First-principles data

r²SCAN + T-matrix and Boltzmann transport run on alpha-Ga₂O₃ (R3̄c), Cr substituting for Ga (CrGa), uncharged, 3 unpaired electrons per defect, mean over crystal directions (remark: this method missed its lab check; leaves out scattering by the defect's spin or reorientation) finished: lattice thermal conductivity at 300 K for a defect concentration of 1 × 10¹⁷ cm⁻³ = 16.3 W m⁻¹ K⁻¹, lattice thermal conductivity (LTC) with 1 × 10^18 defects/cm^3 at T = 300 K = 16.3 W m⁻¹ K⁻¹, lattice heat conductivity for 1 × 10¹⁹ defects per cubic centimeter at 300 K = 16.3 W m⁻¹ K⁻¹, κ_L at 300 K with 1 × 10²⁰ defects/cm³ = 16.0 W m⁻¹ K⁻¹, lattice part of the thermal conductivity at 300 K with 1 × 10²¹ defects per cm³ = 14.1 W m⁻¹ K⁻¹
PBEsol (partly with r²SCAN force constants) + T-matrix and Boltzmann transport run on beta-N₄Si₃ (P6₃/m), S substituting for N (SN), N site at Wyckoff 2c (3-fold axis), q = -1, without phonon–carrier scattering, defect density 1e20 cm⁻³, orientational average (remark: the same calculation in r2SCAN missed its lab check on dopants that give free carriers; this method makes the pure crystal's conductivity far too high) finished: lattice thermal conductivity at 300 K with defect scattering from the mass difference only = 136 W m⁻¹ K⁻¹